DFT results

DFT (PBE) gives a sheet of Bi2Te2S an electron affinity χ of 4.84 eV.
DFT (PBEsol) predicts that a nanosheet of MoW2S3Se3 (remark: doubtful) has an electron affinity χ of 4.20 eV.
LAK gives a (11-20)-oriented surface of RbAsF6 in R-3, no. 148 (11.4 Å thick layer) an electron affinity χ of 3.38 eV.
DFT (PBEsol) gives the (10-10) surface of Li3N in P6/mmm (9.4 Å film) an electron affinity χ of 1.94 eV.